Q: What does ωB97X-D3(BJ) give for the gas-phase conversion of In(CH$_3$)$_3$ to In(CH$_3$)$_2$Br via protonolysis by HBr with release of CH$_4$?
A: The In-Br distance (new bond, first product) is 2.49 Å, the first-product Mayer bond order for the newly created In–Br bond is 0.93, the first product's Hirshfeld charge on indium is 0.59 e, the newly formed H–C bond distance in product 2 is 1.10 Å and the Mayer bond order of the new H-C bond in the second product is 1.00.

Task: estimate the DFT-r2SCAN result for near-interface V_N, Si$_3$N$_4$ on the polar faces of GaN (6.0 Å into the GaN from interface 2, the N face, (000-1), of GaN against Si3N4) (remark: one site in one model; shallow levels aren't counted).
Answer: equilibrium defect charge state across the full band gap of GaN 1 e

Q: What does r²SCAN with HSE06 band edges give for interstitial Ti in Dy2O3 (space group Ia-3) (in the growth that favours it most, with chemical potentials relative to the elements of 0 eV for Ti) (remark: a lower state may be missing; not converged with the cell's size; the guest's 4f shell is frozen; not checked against measurements)?
A: The energy of formation for net charge -1 with the electron chemical potential at the VBM is 9.63 eV.

Q: What does HISS give for a defect pair of a vacancy on the gallium sublattice and a scandium-for-gallium substitution in wurtzite GaN (net spin 2 μB at charge +1 and 3 μB at charge 0) (remark: may be a broken-symmetry spin state; the spin is unsure; the pair isn't bound at some charges; the carrier's state changes on the way, so the curve is extrapolated; the carrier changes its orbital on the way; from an extrapolated curve; such barriers missed their lab check, and real ones can be far lower)?
A: The electron capture barrier E$_b$ (classical, CCD, initial charge state q = +1) is 2.16 eV.

Task: estimate the DFT-r2SCAN result for the bound N–vacancy pair, with the vacancy on the C site, in V$_2$AlC (space group P6$_3$/mmc) (N next to 6 V, including the vacancy's formation, N taken from N2 gas, removed C referred to the pure element) (remark: not checked against measurements).
Answer: dissolution energy neglecting zero-point vibrations -1.22 eV and E$_{sol}$ (with ZPE) -1.19 eV

Task: estimate the CCSD(T) with measured sublimation enthalpies result for the reaction Ni(CH2CHCH2)Cp(g) + 77/10 O2(g) → Ni(s) + 37/5 CO2(g) + 3/5 CO(g) + 5 H2(g).
Answer: reaction enthalpy ΔH at T = 298 K -32.70 eV

Q: What does HSE06 on r²SCAN geometries give for an O atom (bonded to 3 In at 2.07 to 2.20 Å) in a-In-Zn-O (cation ratio In:Zn = 5:1) (defect-free, quenched sample 7) (remark: such values missed their lab check; a learned potential made the glass; the sign means little, as η is near 1)?
A: The ¹⁷O quadrupolar coupling constant C_Q is 3.43 MHz.

Task: estimate the HISS result for a defect pair of an interstitial hydrogen atom and a phosphorus-for-silicon substitution in α-quartz SiO$_2$ (net spin 1 μB at charge +1 and 0 μB at charge 0, in a metastable form at charge +1) (remark: one charge is never the lowest (negative U); such values missed their lab check).
Answer: vertical optical emission energy, conduction band to defect, charge +1 before capture 1.68 eV, vertical photoionization energy for electron emission from charge state 0 8.76 eV, vertical emission energy for radiative hole capture at charge state 0 0.21 eV and vertical absorption energy for exciting a valence band electron to the defect at charge +1 7.29 eV

Q: What does PBEsol ΔSCF on r²SCAN+rVV10 geometries give for a surface Ta atom (bonded to 5 N, and to 2 C of the adsorbate; 0.1 Å below the adsorbate-free surface's top heavy atom; one of 2 alike) beside intact adsorbed dicobalt hexacarbonyl tert-butylacetylene on uncovered, distorted (100) face of TaN in its cubic phase (coverage 0.65 per nm²) (remark: its lab check passed, but had no case like this; the thin slab distorts; the surface is metastable, as it has a lower form; a lower magnetic state wasn't used; partly dissociated, with a bond stretched by over 18%; the slab is probably too thin, so it may be 0.4 eV off; its calibration, in a metal, may not carry over)?
A: The Ta 4f7/2 binding energy (referenced to the Fermi level, calibrated to one measured line) is 23.74 eV.

Task: estimate the DFT-r2SCAN result for a defect pair of a zirconium-for-lanthanum substitution and an yttrium-for-lanthanum substitution in hexagonal La$_2$O$_3$ (in its lowest form at each charge) (remark: not checked against measurements).
Answer: relaxation volume for q = +1, E$_F$ at the VBM -9.5 Å3, relaxation volume for q = +1, E$_F$ at the CBM -9.2 Å3, strain derivative of the defect formation energy, dE_f/dε, for biaxial tension in the (001) plane, q = +1, E$_F$ at the VBM 234 meV/%, dE_f/dε for uniaxial stress ∥ [100] (ε > 0 in tension, q = +1, E$_F$ = E$_{VBM}$, min. over orientations) 41 meV/% and maximum strain derivative of the defect formation energy over orientations, uniaxial tension along [100], charge state +1, Fermi level at the VBM 46 meV/%

Task: estimate the r²SCAN on HSE06 geometries result for a scandium-for-aluminum substitution in corundum (Al$_2$O$_3$) (charge -1, spin 1/2, about C1 symmetry).
Answer: total spin-up minus spin-down population of the Al atoms 0.07 electrons, total spin-up minus spin-down population of the O atoms 0.26 electrons and total spin-up minus spin-down population of the Sc atoms 0.66 electrons

Task: estimate the ωB97M-V/SMD//B3LYP-D4 result for the Ge-O bond-breaking step in wet etching of SiGe (modeled by the Ge(SiH$_3$)$_3$-OH cluster) by liquid water (3 further explicit waters, in pure water, an alternative to the lowest path found, associative path) (remark: this method missed its lab check).
Answer: effective activation Gibbs energy at 25 °C (maximum rise above the lowest preceding minimum, reactants included) 109.6 kJ mol⁻¹

Task: estimate the RPBE result for Al diffusion along the Σ5 (210)[001] symmetric tilt grain boundary in fcc Rh (remark: the same calculation in r2SCAN missed its lab check).
Answer: E(substitutional Al) − E(most stable Al state there) 0.00 eV, energy of substitutional Al paired with an Rh-site vacancy, relative to the lowest-energy Al state there 1.04 eV and ΔE of the Al interstitial or interstitialcy vs. the most stable Al configuration there 0.48 eV

Q: What does HSE06 on r²SCAN geometries give for a Ga atom (bonded to 5 O at 1.87 to 1.99 Å) in amorphous Ga$_2$O$_3$ (defect-free, quenched sample 8) (remark: such values missed their lab check; a learned potential made the glass; the sign means little, as η is near 1)?
A: The ⁷¹Ga quadrupole coupling constant (C_Q) is 22.3 MHz.

Task: estimate the DFT-r2SCAN result for an O atom (bonded to 2 In and 1 Ga; 3.16 Å from the defect) at interstitial H (charge +1; as a hydroxyl; nearest metals In at 2.5 Å, In at 2.6 Å, In at 2.8 Å, Ga at 2.9 Å and In at 3.0 Å) in a-In-Ga-O (cation ratio In:Ga = 2:1) (remark: not checked against measurements; a learned potential made the glass; includes a lasting rearrangement of the glass; without the cell's charged background, about 0.2 eV higher per unit of positive charge; with the core hole its sign may differ).
Answer: initial-state O 1s binding energy relative to the average for oxygen in the defect-free film -0.05 eV and initial-state chemical shift of the O 1s XPS binding energy from the same atom's defect-free value -0.04 eV

Q: What does RPBE give for intragranular diffusion of Zn in bulk Ir (remark: the same calculation in r2SCAN missed its lab check)?
A: The Q (formation + migration) is 3.88 eV.

Q: What does DFT-PBEsol give for Y,V-codoped polar orthorhombic HfO$_2$ (Pca2₁) with 3.12% Y and 3.12% V on the cation sites (stress-free, one quasi-random Hf30YVO64 cell) (remark: not checked against measurements)?
A: The polycrystalline bulk modulus in the Hill approximation is 193 GPa and the Hill shear modulus, G$_H$ is 102 GPa.

Q: What does rev-vdW-DF2 with HSE06 band edges give for a bismuth-for-gallium substitution in ordered Ga$_{0.75}$Al$_{0.25}$P (space group P$\bar{4}$3m) (an ordered alloy, with the pure elements as reservoirs) (remark: not checked against measurements)?
A: The defect formation enthalpy with the Fermi energy at midgap is 2.84 eV and the ground-state defect charge for E$_F$ − E$_V$ = E$_g$/2 is 0.00 e.

Task: estimate the DFT-r2SCAN result for NbAl$_3$ (space group I4/mmm) (D022 structure, in tension along [001], other stresses relaxed).
Answer: lateral strain in the [100] direction at 1% elongation -0.1 %, lateral strain in the [100] direction at 2.5% elongation -0.3 %, lateral strain in the [100] direction at 5% elongation -0.5 %, lateral strain in the [100] direction at 7.5% elongation -0.7 %, lateral strain in the [100] direction at 10% elongation -0.9 % and lateral strain in the [100] direction at 12.5% elongation -1.0 %

Q: What does HSE06-D3(BJ)//r²SCAN+rVV10 give for the reaction Ge2H5* + H* → GeH2* + GeH4(g) (elimination from an adsorbed fragment; the group's GeH3 leaves with the other site's H, and its Ge atom bonds to that site) at the two atoms of one dimer (Si-Ge2H5 and Si-H) on otherwise hydrogen-covered, 2×1-reconstructed (001) surface of silicon (2.36 nm² cell) (remark: its k-points omit Γ, so the gap may be too wide)?
A: The calculated thin-slab band gap with surface states for the starting surface is 2.40 eV, the highest occupied orbital energy E$_{HOMO}$ of the unreacted slab (vacuum level at zero) is -5.61 eV and the E$_{LUMO}$ − E$_{vac}$ of the slab before reaction is -3.21 eV.

Q: What does HSE06 ΔSCF on r²SCAN+rVV10 geometries give for an O atom (in C2H3O2; bonded to C, and to In of the surface; accepting an H bond from O) of reacted acetic acid (split into C2H3O2 (on In) and H (on O)) on surface-hydroxylated bixbyite-structured In$_2$O$_3$(111) bearing 3.4 bridge-bonded OH per nm² (coverage 0.56 per nm²) (remark: other products may be lower)?
A: The O 1s core-level binding energy (CLBE, from the surface's pre-adsorption vacuum level, aligned to one measured peak) is 536.34 eV and the O 1s chemical shift referenced to the substrate's own O 1s line is 2.52 eV.

Task: estimate the RPBE//rev-vdW-DF2 result for the reaction Al(N(CH3)2)I* → Al(N(CH3)2)* + I* on Al/Cu-terminated θ-CuAl2(101) (remark: this method puts whole depositions too far uphill).
Answer: surface reaction energy ΔE, each adsorbate in its own cell 0.05 eV

Q: What does binary-encounter-Bethe (BEB) theory on Hartree-Fock orbitals with an ωB97M-V threshold give for gaseous SeH(NiPr2) (name: (diisopropylamido)hydridoselenium) (remark: not checked against measurements)?
A: The total electron ionization cross section at 70 eV is 22.5 Å², the total electron ionization cross section at 100 eV is 21.8 Å², the total electron ionization cross section at 200 eV is 17.1 Å², the total electron ionization cross section at 500 eV is 9.92 Å² and the total electron ionization cross section at 1000 eV is 5.99 Å².

Task: estimate the DFT-PBEsol result for an isolated W adatom on Cu(111) whose top layer contains Mo at a fraction of 1/4 (remark: the adatom is metastable, as it's lower once it enters or rearranges the surface; the adatom is partly embedded, or the surface buckles under it; the added element's arrangement is assumed).
Answer: distance to the closest Mo atom at the energetically most favorable site 2.16 Å, h$_{ad}$ at the global-minimum site (zero at the clean surface's outermost atom) 1.45 Å, Bader charge at the preferred adsorption site 0.22 e and abs(m$_s$) of the adatom from Hirshfeld partitioning, lowest-energy adsorption site 0.01 μ_B

Task: estimate the DFT-PBEsol result for the band of the symmetric C-H stretch of CH3 bonded to N (the lower in wavenumber of 2 such; 2 modes per cell) at the reacting site after the step SiMe2(NMe2)2 → SiMe2(NMe2)* + NMe2* on bare ($\bar{1}$11) surface of monoclinic HfO$_2$ (1.3 nm² cell) (remark: the product may have lower forms).
Answer: bond length averaged over the stretching bonds 1.115 Å

Task: estimate the DFT-HSE06 result for an O vacancy with added F near the interface of SiO2 on the polar faces of 4H-SiC (model 3) (0.8 Å into the amorphous SiO2 from interface 1, the Si face, (0001), of 4H-SiC against SiO2) (remark: one site in one model; its depth differs with its charge).
Answer: net spin magnetic moment in charge state +1 0.00 μ_B, d$_{min}$ of the F atom (bond to Si, q = +1) 1.564 Å and atomic charge of F in the intrinsic atomic orbital basis, charge state +1 -0.53 e

Q: What does r²SCAN+rVV10 give for a gain peak (mostly the O-H stretch of weakly hydrogen-bonded OH bonded to Ga and W) in the infrared difference spectrum (after less before, reacting groups only, field normal to the surface, 20 cm-1 line width) of the step O-WF5* + H2O → O-WF4(OH)* + HF (earlier: WF6 binds at O-H and loses F as HF) on OH-terminated amorphous InGaZnO$_4$ (6.9 OH nm⁻²) (1.2 nm² cell) (remark: such values missed their lab check in r2SCAN+rVV10; one small patch, and a learned potential made the glass; the product may have lower forms)?
A: The vibrational frequency in the harmonic approximation is 3663 cm^-1.

Q: What does transition-state theory with Eckart tunneling on PW6B95-D3(BJ)//ωB97X-D3(BJ) give for the gas-phase formation of MoH$_2$(O)$_2$ and AlH$_2$Br from MoH(O)$_2$Br and AlH$_3$ via ligand exchange (remark: not checked against measurements; in ωB97M-V at 300 °C it's limited by collisions, so only an upper bound; overstated, as the saddle lies below the reactants; the pair may be trapped as a complex)?
A: The log10 of the high-pressure-limit rate constant (cm³ molecule⁻¹ s⁻¹) at 100 °C is -9.4, the log10 of the high-pressure-limit rate constant (cm³ molecule⁻¹ s⁻¹) at 200 °C is -9.4, the log10 of the high-pressure-limit rate constant (cm³ molecule⁻¹ s⁻¹) at 300 °C is -9.4 and the log10 of the high-pressure-limit rate constant (cm³ molecule⁻¹ s⁻¹) at 400 °C is -9.4.

Q: What does harmonic transition-state theory on RPBE//rev-vdW-DF2 give for the reaction MoCp(CO)2(NO)* → Mo(CO)2(NO)* + (Cp)* on Mo(321) precovered with 10.8 O per nm² (1.67 nm² cell) (remark: the surface itself rearranges; the layer rearranges into a higher form than its reference, and a lower one may exist; only an estimate, as no saddle converged; may be too fast, as any rise to the separated fragments isn't counted)?
A: The log10 k$_f$(200 °C) in s⁻¹ is -8.8, the log10 k$_f$(300 °C) in s⁻¹ is -4.9, the log10 k$_f$(400 °C) in s⁻¹ is -2.1 and the log₁₀ of the reaction probability per gas-surface collision at 300 °C, without blocking by the layer is -27.0.

Q: What does r²SCAN ΔSCF on r²SCAN+rVV10 geometries give for a surface Ti atom (bonded to 5 O, and to Cl of the adsorbate; 0.8 Å below the adsorbate-free surface's top heavy atom; one of 3 alike) beside intact adsorbed TiCl4 on TiO$_2$(101) (anatase, clean surface) (coverage 0.86 per nm²) (remark: its lab check passed, but had no case like this; less sure for a transition metal in a compound)?
A: The Ti 2p3/2 core-level shift excluding final-state screening, relative to the same line of the substrate is 0.02 eV.

Task: estimate the r²SCAN + T-matrix and Boltzmann transport result for a copper-for-boron substitution in zinc blende BP (space group F$\bar{4}$3m) (charge -2, no free-carrier scattering, 1e20 defects/cm³) (remark: this method missed its lab check on dopants that give free carriers).
Answer: average phonon-defect relaxation rate 1/τ at 1.5 THz, mass mismatch only 0.11 ns⁻¹, average phonon-defect relaxation rate 1/τ at 2 THz, mass mismatch only 0.38 ns⁻¹, average phonon-defect relaxation rate 1/τ at 3 THz, mass mismatch only 2.6 ns⁻¹, average phonon-defect relaxation rate 1/τ at 4 THz, mass mismatch only 14 ns⁻¹, average phonon-defect relaxation rate 1/τ at 6 THz, mass mismatch only 220 ns⁻¹ and average phonon-defect relaxation rate 1/τ at 8 THz, mass mismatch only 85 ns⁻¹

Task: estimate the r²SCAN+rVV10 result for the SnSSe-on-GaSe bilayer, AbbA AcB stacked, with the SnSSe layer ordered S-Sn-Se upward (sites lettered from the bottom, anions in capitals, strained to a common lattice) (remark: not checked against measurements).
Answer: stacking energy relative to AbbA BaC 74.01 meV per unit cell, vertical distance between the nearest atomic planes of adjacent layers 3.866 Å and potential step ΔV (upper minus lower vacuum) 290.2 mV